P63/mmc Ru(10-10) on C2/m MgMoO4(110) | r2SCAN+rVV10 with HSE06 band edges (remark: this method failed a lab check: a barrier's change between two metals on one substrate) | n-type SBH: 1.12 eV | p-type SBH: 3.99 eV
In<sub>x</sub>Ga<sub>1−x</sub>As (x = 0.5)/In<sub>x</sub>Ga<sub>1−x</sub>As (x = 0.125) heterojunction, (001) orientation, at the in-plane lattice constant of InP | HSE06 + spin-orbit coupling | conduction band offset ΔE<sub>c</sub> (positive if lower in the first layer): 0.102 eV | valence band offset ΔE<sub>v</sub> (positive if lower in the second layer): -0.138 eV | theoretical bandgap of the first layer: 0.652 eV | theoretical bandgap of the second layer: 0.616 eV